Q: What does r2SCAN meta-GGA give for Ti3C2 in P-3m1 (no spin)?
A: The atomic volume is 12.1 Å³ per atom.

Q: What does r2SCAN+rVV10 with HSE06 band edges give for orthorhombic Cs2P3(111) covered by D0a Cu3Al(100), coincidence cell 2 (remark: this method failed a lab check: a barrier's change between two metals on one substrate)?
A: The Ec − EF at the interface is 0.805 eV and the EF − Ev at the interface is 0.584 eV.

Task: estimate the r2SCAN+rVV10 result for Bi(0001) on top of Ta-ended TaN(10−11) (tungsten carbide structure).
Answer: interfacial cleavage energy 1.66 J m⁻², work of adhesion (capped at twice the metal surface energy) 0.622 J m⁻², Young contact angle θY 0 degrees and interfacial distance 2.72 angstrom

Task: estimate the r2SCAN+rVV10 result for rhombohedral SrCN2(01-12) on a tetragonal BaTiO3(110) substrate.
Answer: work of separation (WoS) 1.36 J m⁻², shortest film–substrate distance 2.25 angstrom and interfacial dipole energy -1.21 eV

Task: estimate the r2SCAN with HSE06 band edges result for Au3Mg on amorphous SiO2 (remark: a learned potential made the glass; doubtful).
Answer: EF − Ev at the interface 5.26 eV

Q: What does r2SCAN+rVV10 give for Pd(111) on top of HfO2(100) (polar orthorhombic hafnia structure)?
A: The interfacial distance is 1.72 angstrom.

Task: estimate the r2SCAN+rVV10 result for cubic CaO(100) on a tetragonal AgAlS2(101) substrate.
Answer: work of separation (WoS) 0.891 J m⁻², shortest film–substrate distance 1.77 angstrom and interfacial dipole energy -2.43 eV

Task: estimate the HSE06+SOC result for the Zn0.75Mg0.25O/ZnO interface, (10−10) orientation, at the in-plane lattice constant of GaN.
Answer: conduction band offset (ZnO relative to Zn0.75Mg0.25O) -0.318 eV, calculated band gap of Zn0.75Mg0.25O 3.03 eV and calculated band gap of ZnO 2.47 eV

Task: estimate the r2SCAN+rVV10 result for hexagonal Mg(0001) on a cubic Na2S(111) substrate.
Answer: shortest film–substrate distance 2.60 angstrom and interfacial dipole energy 1.42 eV

Task: estimate the r2SCAN+rVV10 result for face-centered cubic Au(110) on a monoclinic Sc2Si2O7(010) substrate (remark: this method failed a lab check: work of separation).
Answer: work of separation (WoS) 0.861 J m⁻²

Task: estimate the r2SCAN+rVV10 result for F-43m ZnTe(110) on Pnma Sr3GeO(100).
Answer: work of separation (WoS) 1.22 J m⁻², shortest film–substrate distance 2.27 angstrom and interfacial dipole energy 2.16 eV

Q: What does r2SCAN+rVV10 with HSE06 band edges give for cubic CsBr(110) on trigonal TiS2(0001)?
A: The valence band offset (CsBr relative to TiS2) is -0.371 eV and the conduction band offset (CsBr relative to TiS2) is 4.58 eV.

Q: What does r2SCAN+rVV10 with HSE06 band edges give for rhombohedral MgCN2(11-20) on monoclinic B4C(010)?
A: The valence band offset (MgCN2 relative to B4C) is -0.877 eV and the conduction band offset (MgCN2 relative to B4C) is 0.366 eV.

Task: estimate the r2SCAN+rVV10 result for orthorhombic Pd2B(010) on an orthorhombic PbO(100) substrate (remark: this method failed a lab check: work of separation).
Answer: work of separation (WoS) 0.792 J m⁻²

Task: estimate the r2SCAN+rVV10 with HSE06 band edges result for rhombohedral BaTiF6(01-12) on columbite-type MgNb2O6(110), coincidence cell 2.
Answer: valence band offset (BaTiF6 relative to MgNb2O6) -2.37 eV and conduction band offset (BaTiF6 relative to MgNb2O6) -0.913 eV

Q: What does r2SCAN+rVV10 give for cubic NaF(100) on a 4H SiC(10-10) substrate?
A: The work of separation (WoS) is 0.945 J m⁻², the shortest film–substrate distance is 1.74 angstrom and the interfacial dipole energy is -2.16 eV.

Q: What does r2SCAN+rVV10 with HSE06 band edges give for cubic Ge(100) on hexagonal MoSe2(0001)?
A: The valence band offset (Ge relative to MoSe2) is 0.911 eV and the conduction band offset (Ge relative to MoSe2) is 0.180 eV.

Q: What does r2SCAN+rVV10 give for Na(110) on top of YF3(010) (β-YF3 structure)?
A: The interfacial distance is 2.23 angstrom.

Q: What does r2SCAN+rVV10 give for R-3c LaCuO3(01-12) on P4/nmm Ba2OTe(001) (remark: this method failed a lab check: work of separation)?
A: The work of separation (WoS) is 1.56 J m⁻².

Q: What does r2SCAN+rVV10 with HSE06 band edges give for cubic CaO(100) on cubic BaZrO3(100)?
A: The valence band offset (CaO relative to BaZrO3) is 0.391 eV and the conduction band offset (CaO relative to BaZrO3) is 1.02 eV.

Q: What does r2SCAN+rVV10 with HSE06 band edges give for cubic CdS(100) on orthorhombic Sb2S3(100)?
A: The valence band offset (CdS relative to Sb2S3) is 0.146 eV and the conduction band offset (CdS relative to Sb2S3) is 0.471 eV.

Task: estimate the r2SCAN+rVV10 result for I4/mmm VNi3(001) on Fm-3m ZrN(100).
Answer: work of separation (WoS) 3.19 J m⁻², shortest film–substrate distance 1.90 angstrom and work function of VNi3 minus that of ZrN 2.71 eV

Q: What does r2SCAN+rVV10 with HSE06 band edges give for cubic MgSe(100) on cubic CdS(100)?
A: The valence band offset (MgSe relative to CdS) is 0.492 eV and the conduction band offset (MgSe relative to CdS) is 0.919 eV.

Q: What does r2SCAN+rVV10 give for F-43m CdTe(100) on R-3m CuAlO2(01-12)?
A: The work of separation (WoS) is 0.422 J m⁻², the shortest film–substrate distance is 2.40 angstrom and the interfacial dipole energy is 0.438 eV.

Task: estimate the r2SCAN+rVV10 result for P-3m1 PtSe2(0001) on Cmcm CaSO4(001).
Answer: shortest film–substrate distance 3.00 angstrom and interfacial dipole energy 0.0456 eV

Task: estimate the r2SCAN with HSE06 band edges result for a NiSi/Si(111) Schottky contact (remark: this method failed a lab check: a barrier's change on adding atoms).
Answer: Ec − EF at the interface 0.597 eV and EF − Ev at the interface 0.522 eV
When NiSi on Si is measured, the Schottky barrier for electrons is 0.65 eV (without dopant segregation) and the Schottky barrier for holes is 0.4 eV (p-type Si, infrared detector diode).

Q: What does r2SCAN+rVV10 give for bilayer Nb2AgSe4?
A: The normal stiffness is 72.8 GPa/nm, the interlayer shear stiffness is 8.82 GPa/nm and the interlayer gap measured between outermost atom centers is 3.13 angstrom.

Task: estimate the r2SCAN+rVV10 with HSE06 band edges result for monoclinic TiS3(10-1) on tetragonal MgF2(110), coincidence cell 2.
Answer: valence band offset (TiS3 relative to MgF2) 5.80 eV and conduction band offset (TiS3 relative to MgF2) -2.74 eV

Task: estimate the r2SCAN+rVV10 result for Cmcm ZrSi2(021) on Cmcm ZrGe2(021).
Answer: work of separation (WoS) 3.10 J m⁻², shortest film–substrate distance 2.48 angstrom and work function of ZrSi2 minus that of ZrGe2 0.181 eV

Q: What does r2SCAN+rVV10 give for face-centered cubic Pt(111) on a trigonal Pr2O2S(0001) substrate, coincidence cell 4 (remark: this method failed a lab check: work of separation)?
A: The work of separation (WoS) is 1.32 J m⁻².

Q: What does r2SCAN+rVV10 with HSE06 band edges give for double perovskite Ca3WO6(10-1) on cubic La2O3(110)?
A: The valence band offset (Ca3WO6 relative to La2O3) is -0.432 eV and the conduction band offset (Ca3WO6 relative to La2O3) is -0.723 eV.

Q: What does r2SCAN+rVV10 give for cubic Mg2Si(111) on a rhombohedral Sb2Te3(0001) substrate?
A: The work of separation (WoS) is 0.622 J m⁻², the shortest film–substrate distance is 2.92 angstrom and the interfacial dipole energy is -1.27 eV.